Simulation summary

Calculations on LuCuTeSe (space group P3m1) with r²SCAN yield a volume of 25.1 Å³ per atom.
With r²SCAN, we obtain for Ni4Ga2Ge5 (space group R3m) a volume of 14.6 Å³ per atom.
Calculations on Ag4TeSe5 (space group I4/m) with r²SCAN yield a volume of 21.9 Å³ per atom.
With r²SCAN, we obtain for CaO (space group Cmcm) a net moment of 0.00 μB per atom.
With r²SCAN, we obtain for Cu2AsPS4 (space group Pmn21) a volume of 22.3 Å³ per atom.
With r²SCAN, we obtain for CoNi3 (space group P-3m1) a largest atomic moment of 2.00 μB, a magnetisation of 1.12 T, a size of the spin polarisation at Fermi level of 71 % and a lead of parallel spins over the best other order of 34 meV per magnetic atom. When Co0.25Ni0.75 (alloy, fcc, Fm-3m) is measured, the saturation moment per atom is 0.876 μB (298 K). When CoNi3 (Fm-3m) is measured, the ordered moment is 1.9 μB (for Co, neutron diffraction).
With r2SCAN+rVV10, we obtain for KLa4Ti12Bi18 (space group Cmmm) a volume of 25.9 Å³ per atom.
With a learned potential, on a structure that the potential relaxed and DFT didn't, we obtain for KBa3CaTa3N8 (space group P21/c) a volume by a learned potential, on a structure that it relaxed and DFT didn't of 18.74 Å³ per atom, a formation energy by a learned potential, on a structure that it relaxed and DFT didn't of -1.094 eV per atom and an energy above rivals by a learned potential, on a structure that it relaxed and DFT didn't of 64 meV per atom.
Calculations on Co5O8 (space group P-3m1) with r2SCAN+U+rVV10 yield a volume of 9.5 Å³ per atom.
With HSE, we obtain for Ta2O5 (space group C2/m) a net moment of 0.00 μB per atom.
Calculations on Rb2PdSi5S12 (space group P4/n) with r²SCAN yield a bulk modulus of 15 GPa.
Calculations on GaS (space group P-62c) with r2SCAN+rVV10 yield a net moment of 0.00 μB per atom.
Calculations on a (100) slab of Ca2La2CuSb4S12 (space group P1) with r²SCAN yield a surface energy of 0.39 J/m².
Calculations on BaAgCuTe2 (space group P4/nmm) with HSE06+D3 yield an energy of formation of -0.92 eV per atom.
With r2SCAN+U, we obtain for ZnFe7Si4O16 (space group Cm) a bulk modulus of 139 GPa.
With r²SCAN, we obtain for Sr3Mg4ON4 (space group C2/m) a theoretical band gap of 2.44 eV.